Computed values

formula & symmetry & functional & net spin moment [μ_B/atom] \\
\hline
CdCo₂AsP & I4mm, tetragonal & hybrid DFT (HSE06) & 0.32 \\